Q: What does HSE06 with spin–orbit coupling give for valence-band holes in Ca$_2$O$_6$RhTa (P2$_1$/c)?
A: The S at carrier concentration 1e+18 cm⁻³ and T = 900 K is 843 μV/K, the S at carrier concentration 1e+19 cm⁻³ and T = 900 K is 644 μV/K, the S at carrier concentration 1e+20 cm⁻³ and T = 900 K is 446 μV/K and the S at carrier concentration 1e+21 cm⁻³ and T = 900 K is 249 μV/K.

Task: estimate the r²SCAN with spin–orbit coupling result for holes in Cu2Te2Se5 (C2/m) (remark: The undoped crystal's own electrons and holes change the coefficient by 10 μV/K or more up to 10²¹ per cm³ at 300 K, up to 10²¹ at 600 K and up to 10²¹ at 900 K, and the second set's often at heavier doping and lower temperature too. Those values hang on the overlap, and on giving electrons and holes the same relaxation time. r2SCAN can close a real gap).
Answer: S at carrier concentration 1e+18 cm⁻³ and T = 900 K 12 μV/K, S at carrier concentration 1e+19 cm⁻³ and T = 900 K 13 μV/K, S at carrier concentration 1e+20 cm⁻³ and T = 900 K 18 μV/K and S at carrier concentration 1e+21 cm⁻³ and T = 900 K 52 μV/K

Task: estimate the r²SCAN with spin–orbit coupling result for free carriers (electrons) in As$_2$K$_4$Zn (R$\bar{3}$m).
Answer: S at carrier concentration 1e+18 cm⁻³ and T = 900 K -470 μV/K, S at carrier concentration 1e+19 cm⁻³ and T = 900 K -278 μV/K and S at carrier concentration 1e+20 cm⁻³ and T = 900 K -113 μV/K

Task: estimate the HSE06 with spin–orbit coupling result for free carriers (electrons) in Li$_3$NbO$_4$ (P2/c).
Answer: S at carrier concentration 1e+18 cm⁻³ and T = 900 K -796 μV/K, S at carrier concentration 1e+19 cm⁻³ and T = 900 K -598 μV/K, S at carrier concentration 1e+20 cm⁻³ and T = 900 K -400 μV/K and S at carrier concentration 1e+21 cm⁻³ and T = 900 K -210 μV/K

Task: estimate the r²SCAN with spin–orbit coupling result for valence-band holes in OsSbTe (P2$_1$/c) (remark: The undoped crystal's own electrons and holes change the coefficient by 10 μV/K or more up to 10¹⁹ per cm³ at 900 K, and the second set's often at heavier doping and lower temperature too. Those values hang on the gap, and on giving electrons and holes the same relaxation time. r2SCAN usually makes a gap too narrow. HSE06 gives these bands a gap of 1.34 eV).
Answer: S at carrier concentration 1e+18 cm⁻³ and T = 900 K 259 μV/K, S at carrier concentration 1e+19 cm⁻³ and T = 900 K 540 μV/K, S at carrier concentration 1e+20 cm⁻³ and T = 900 K 368 μV/K and S at carrier concentration 1e+21 cm⁻³ and T = 900 K 174 μV/K

Task: estimate the HSE06 with spin–orbit coupling result for free carriers (electrons) in GeIn$_2$S$_4$ (C2/m).
Answer: S at carrier concentration 1e+18 cm⁻³ and T = 900 K -613 μV/K, S at carrier concentration 1e+19 cm⁻³ and T = 900 K -427 μV/K, S at carrier concentration 1e+20 cm⁻³ and T = 900 K -239 μV/K and S at carrier concentration 1e+21 cm⁻³ and T = 900 K -85 μV/K

Q: What does HSE06 with spin–orbit coupling give for valence-band holes in AlLiTe$_2$ (I$\bar{4}$2d)?
A: The S at carrier concentration 1e+18 cm⁻³ and T = 900 K is 667 μV/K, the S at carrier concentration 1e+19 cm⁻³ and T = 900 K is 470 μV/K, the S at carrier concentration 1e+20 cm⁻³ and T = 900 K is 281 μV/K and the S at carrier concentration 1e+21 cm⁻³ and T = 900 K is 120 μV/K.

Q: What does HSE06 with spin–orbit coupling give for valence-band holes in F$_6$TiZn (R$\bar{3}$)?
A: The S at carrier concentration 1e+18 cm⁻³ and T = 900 K is 879 μV/K, the S at carrier concentration 1e+19 cm⁻³ and T = 900 K is 681 μV/K, the S at carrier concentration 1e+20 cm⁻³ and T = 900 K is 482 μV/K and the S at carrier concentration 1e+21 cm⁻³ and T = 900 K is 284 μV/K.

Q: What does HSE06 with spin–orbit coupling give for valence-band holes in skutterudite As$_3$Co (Im$\bar{3}$)?
A: The S at carrier concentration 1e+18 cm⁻³ and T = 900 K is 206 μV/K, the S at carrier concentration 1e+19 cm⁻³ and T = 900 K is 191 μV/K and the S at carrier concentration 1e+20 cm⁻³ and T = 900 K is 75 μV/K.

Q: What does r²SCAN with spin–orbit coupling give for free carriers (electrons) in B$_2$Rh$_6$Sn$_5$ (P$\bar{6}$2m) (remark: The undoped crystal's own electrons and holes change the coefficient by 10 μV/K or more up to 10²¹ per cm³ at 300 K, up to 10²¹ at 600 K and up to 10²¹ at 900 K, and the second set's often at heavier doping and lower temperature too. Those values, of which some even have their sign reversed, hang on the overlap, and on giving electrons and holes the same relaxation time. r2SCAN can close a real gap. HSE06 gives these bands no gap)?
A: The S at carrier concentration 1e+18 cm⁻³ and T = 900 K is 1 μV/K, the S at carrier concentration 1e+19 cm⁻³ and T = 900 K is 1 μV/K, the S at carrier concentration 1e+20 cm⁻³ and T = 900 K is 0 μV/K and the S at carrier concentration 1e+21 cm⁻³ and T = 900 K is -4 μV/K.

Task: estimate the r²SCAN with spin–orbit coupling result for free carriers (electrons) in tetragonal NbO$_4$Y.
Answer: S at carrier concentration 1e+18 cm⁻³ and T = 900 K -832 μV/K, S at carrier concentration 1e+19 cm⁻³ and T = 900 K -633 μV/K, S at carrier concentration 1e+20 cm⁻³ and T = 900 K -435 μV/K and S at carrier concentration 1e+21 cm⁻³ and T = 900 K -237 μV/K

Task: estimate the r²SCAN with spin–orbit coupling result for free carriers (electrons) in GaInTe$_4$Zn (I$\bar{4}$).
Answer: S at carrier concentration 1e+18 cm⁻³ and T = 900 K -632 μV/K, S at carrier concentration 1e+19 cm⁻³ and T = 900 K -436 μV/K, S at carrier concentration 1e+20 cm⁻³ and T = 900 K -248 μV/K and S at carrier concentration 1e+21 cm⁻³ and T = 900 K -108 μV/K

Q: What does r²SCAN with spin–orbit coupling give for free carriers (electrons) in O$_5$STe (P$\bar{1}$) (remark: The electrons are so heavy that they may hop rather than move in bands, which the calculation assumes)?
A: The S at carrier concentration 1e+18 cm⁻³ and T = 900 K is -743 μV/K, the S at carrier concentration 1e+19 cm⁻³ and T = 900 K is -544 μV/K, the S at carrier concentration 1e+20 cm⁻³ and T = 900 K is -345 μV/K and the S at carrier concentration 1e+21 cm⁻³ and T = 900 K is -141 μV/K.

Q: What does r²SCAN with spin–orbit coupling give for valence-band holes in ordered Hg$_{0.25}$Zn$_{0.75}$S (P$\bar{4}$3m)?
A: The S at carrier concentration 1e+18 cm⁻³ and T = 900 K is 757 μV/K, the S at carrier concentration 1e+19 cm⁻³ and T = 900 K is 559 μV/K, the S at carrier concentration 1e+20 cm⁻³ and T = 900 K is 361 μV/K and the S at carrier concentration 1e+21 cm⁻³ and T = 900 K is 174 μV/K.

Task: estimate the r²SCAN with spin–orbit coupling result for free carriers (electrons) in Br$_2$F$_{10}$Ge (P2$_1$/c).
Answer: S at carrier concentration 1e+18 cm⁻³ and T = 900 K -733 μV/K, S at carrier concentration 1e+19 cm⁻³ and T = 900 K -535 μV/K, S at carrier concentration 1e+20 cm⁻³ and T = 900 K -337 μV/K and S at carrier concentration 1e+21 cm⁻³ and T = 900 K -148 μV/K

Task: estimate the HSE result for valence-band holes in ErFNaO$_4$P (C2/m) (remark: The holes are so heavy that they may hop rather than move in bands, which the calculation assumes).
Answer: S at carrier concentration 1e+18 cm⁻³ and T = 900 K 893 μV/K, S at carrier concentration 1e+19 cm⁻³ and T = 900 K 695 μV/K, S at carrier concentration 1e+20 cm⁻³ and T = 900 K 497 μV/K and S at carrier concentration 1e+21 cm⁻³ and T = 900 K 298 μV/K